Calculated properties

| crystal | space group | system | theory | result |
|---|---|---|---|---|
| TiIn3O6 | R3 | - | PBEsol | formation energy per atom -1.96 eV atom⁻¹ |
| calcium titanium trioxide | Pnma | lattice parameters set to CaMnO3 values | r2SCAN | mean distance to the closest neighbouring atom 1.986 Å; average nearest-neighbor distance at the 6-coordinate Ti site 1.916 Å |
| GaAl2AsSb2 | P3m1 | -1% equibiaxial strain in (11-20) | PBE | volume per atom 27.5 Å^3/atom |
| Al4Ta3C6 | R-3m | lattice parameters set to Al4Hf3C6 values | PBE+rVV10L | electronic DOS in a window of about ±0.4 eV centered on the Fermi energy 0.221 states/eV per atom |
| Li2PbGeS4 | I-4 | - | PBE+D3(BJ) | volume per atom 23.5 Å^3/atom |
| MoPtS4 | P2/m | - | rev-vdW-DF2 | density ρ 6.248 g cm⁻³; mean distance to the closest neighbouring atom 2.415 Å; cell parameter a 5.247 Å; b 3.405 Å; unit-cell parameter c 6.237 Å; ∠(a, c) of the conventional cell 91.14 degrees |
| ScAgBr4 | P2/m | - | HSE06 | calculated energy gap 2.61 eV |
| m-hafnium(IV) oxide | - | -0.75% equibiaxial strain in (001) | PBEsol | CBM effective mass 1.22 m_0 |